Computed values

ordered Ge0.5Si0.5O2 (Pmmm), neutral Ge-on-Si antisite defect (site 1 of 2), 36-atom supercell, referenced to the pure elements by PET-OMat-S (machine-learned potential) => defect formation enthalpy ΔH_f 2.84 eV
(100) Cd2ZnS2Se surface (I-4m2), d_slab = 8.1 Å by DFT (r2SCAN) => average distance from each atom to its closest neighbor 2.425 Å, slab thickness between the outermost nuclei 6.728 Å, shortest interatomic distance d_min 2.290 Å
Nb3Ga2 (P4/mbm) by DFT (LDA) => density of states N(E) averaged over approximately E_F ± 0.4 eV 0.435 states/eV per atom
Hf4C3N (P4/mmm), under +1.6% of biaxial strain in the (001) plane by DFT (PBE) => density of states N(E) averaged over approximately E_F ± 0.4 eV 0.194 states/eV per atom
ordered Hf0.5Ti0.5O2 (P21/m), Pd on the Ti site, site fraction 1/4 by DFT (PBEsol) => calculated widest gap in the density of states around E_F 0.809 eV, calculated HOMO-LUMO gap 0.809 eV [experiment: Hf0.5Ti0.5O2 (orthorhombic, Pbcn): optical gap = 3.42 eV (film, as deposited, indirect allowed transition, XPS Hf:Ti 0.48:0.52, optical absorption)]
ordered ZrGe0.5Si0.5O4 (I-4), neutral missing O atom (next to 1 Ge), cell size N_atoms = 24 by HSE03 => calculated widest gap in the density of states around E_F 3.671 eV, calculated HOMO-LUMO gap 3.671 eV
(110) boron antimonide surface (F-43m), d_slab = 7.4 Å by DFT (PBEsol) => ionisation energy 4.75 eV
ordered WS0.25Se1.75 (P3m1), neutral missing W atom (site 3 of 4), 36-atom supercell, referenced to the pure elements by PET-OMat-S+D3(BJ) (machine-learned potential) => defect formation enthalpy ΔH_f 4.76 eV
GdCo3Ni2 (P6/mmm) by DFT (r2SCAN) => calculated band gap 0.00 eV
(110) cesium hexafluorosilicate surface (Fm-3m), d_slab = 6.3 Å by r2SCAN+rVV10 => surface energy per unit area 0.25 J/m^2
(100) Hf2TiN3 surface (C2/m), d_slab = 13.2 Å by DFT (r2SCAN) => work function Φ 2.33 eV
wurtzite ZnS (P63mc), (10-10) surface, 13.1 Å film by PBE+D3 (remark: doubtful: it includes the strain energy of another functional's geometry) => surface energy per unit area 0.64 J/m^2
(110) tetragonal NiZn surface, d_slab = 7.5 Å by DFT (r2SCAN) => work function Φ 4.54 eV
InGa2As3 (P1), neutral missing Ga atom (site 3 of 4), 24-atom supercell, referenced to the pure elements by PET-OMat-S (machine-learned potential) => defect formation enthalpy ΔH_f 2.89 eV
PdNiGeSi (Pmn21) by DFT (PBE) (remark: without LO-TO splitting) => highest optical phonon frequency at Γ 329 cm-1
WMoC2 (P-3m1), O substituting for C, 1 in 18 by DFT (PBE) (remark: doubtful: it includes the strain energy of another functional's geometry) => substitution energy -2.24 eV